KMoBr6 [C2/c] was studied in r2SCAN+U+rVV10, where its n(K 3p) per atom summed over filled states equals 6.0, its band center ε_3p − E_F of occupied K states equals -12.12 eV, its n(Mo 4d) per atom summed over filled states equals 4.6, its n(Br 4p) per atom summed over filled states equals 5.3 and its band center ε_4p − E_F of occupied Br states equals -1.83 eV.

Within r2SCAN+rVV10, ordered Mg0.2Hg0.8Te [I-4m2] is found to have a n(Hg 5d) per atom summed over filled states of 10, a centroid of the occupied Hg 5d PDOS (E_VBM = 0) of -6.92 eV, a n(Te 5s) per atom summed over filled states of 1.9, a centroid of the occupied Te 5s PDOS (E_VBM = 0) of -11.17 eV, a n(Te 5p) per atom summed over filled states of 4.9 and a centroid of the occupied Te 5p PDOS (E_VBM = 0) of -2.29 eV.

Ba2PdAg3 [Fmmm] was studied in r2SCAN, where its n(Ba 5p) per atom summed over filled states equals 6.0, its band center ε_5p − E_F of occupied Ba states equals -13.90 eV, its n(Pd 4d) per atom summed over filled states equals 9.7, its band center ε_4d − E_F of occupied Pd states equals -2.10 eV, its n(Ag 4d) per atom summed over filled states equals 9.9 and its band center ε_4d − E_F of occupied Ag states equals -4.78 eV.

Within r2SCAN, ScRuRhGe [F-43m] is found to have a n(Ge 4s) per atom summed over filled states of 1.3, a band center ε_4s − E_F of occupied Ge states of -10.11 eV, a n(Ge 4p) per atom summed over filled states of 2.8 and a band center ε_4p − E_F of occupied Ge states of -4.65 eV.